YTi2Pt2 (space group I4/mmm)
functional: r2SCAN
ħω_p (intraband, unscreened): 3.85 eV
lowest plasmon energy: 12.37 eV
solar absorptance of an opaque sample: 48 %
T_lum (film thickness 10 nm): 28 %
width of the hyperbolic region: 0.00 eV
mean interband ε″ (800–2500 nm): 25

SnInMo (space group Fddd, #70)
functional: r2SCAN
ħω_p (intraband, unscreened): 2.55 eV
unscreened plasma energy (minimum over polarisation directions): 2.23 eV
lowest plasmon energy: 14.76 eV
solar absorptance of an opaque sample: 50 %
T_lum (film thickness 10 nm): 25 %
width of the hyperbolic region: 0.00 eV

Al₂Zn₂Au₅ (space group C2/m, #12)
functional: r2SCAN
ħω_p (intraband, unscreened): 7.22 eV
unscreened plasma energy (minimum over polarisation directions): 7.06 eV
plasmonic quality factor −ε1/ε2 at 633 nm: 0.87
solar absorptance of an opaque sample: 21 %
T_lum (film thickness 10 nm): 21 %
width of the hyperbolic region: 0.00 eV

BiPd₆Ba₂Te (space group C2/m, #12)
functional: r²SCAN+rVV10
ħω_p (intraband, unscreened): 2.75 eV
unscreened plasma energy (minimum over polarisation directions): 2.56 eV
lowest plasmon energy: 21.19 eV
solar absorptance of an opaque sample: 51 %
T_lum (film thickness 10 nm): 30 %
width of the hyperbolic region: 0.00 eV

Ga₃Cu₂NiZrSc₂ (space group Amm2, #38)
functional: r2SCAN
ħω_p (intraband, unscreened): 3.30 eV
unscreened plasma energy (minimum over polarisation directions): 1.84 eV
lowest plasmon energy: 14.75 eV
solar absorptance of an opaque sample: 45 %
T_lum (film thickness 10 nm): 21 %
width of the hyperbolic region: 0.00 eV

La₆Sb₃Se₂S (space group C2/m, #12)
functional: r²SCAN+rVV10
ħω_p (intraband, unscreened): 3.28 eV
unscreened plasma energy (minimum over polarisation directions): 3.10 eV
lowest plasmon energy: 1.27 eV
transparency window width above the plasmon energy: 0.00 eV
solar absorptance of an opaque sample: 62 %
T_lum (film thickness 10 nm): 52 %

ordered SrIn₁.₅Ga₂.₅ (space group P-4m2, #115)
functional: r2SCAN
ħω_p (intraband, unscreened): 4.43 eV
unscreened plasma energy (minimum over polarisation directions): 2.14 eV
lowest plasmon energy: 11.94 eV
plasmonic quality factor −ε1/ε2 at 633 nm: 0.10
solar absorptance of an opaque sample: 36 %
T_lum (film thickness 10 nm): 18 %

Sr2Au5Ga2 (space group P4/mmm)
functional: r2SCAN
ħω_p (intraband, unscreened): 5.39 eV
unscreened plasma energy (minimum over polarisation directions): 4.90 eV
lowest plasmon energy: 11.49 eV
plasmonic quality factor −ε1/ε2 at 633 nm: 0.82
solar absorptance of an opaque sample: 29 %
T_lum (film thickness 10 nm): 36 %